Computed values

| compound | symmetry | functional | formation enthalpy [eV/atom] |
|---|---|---|---|
| BaIn2O4 | No. 227 | GGA-PBE | -1.85 |
| NaLiPtBi | No. 216 | r²SCAN | -0.42 |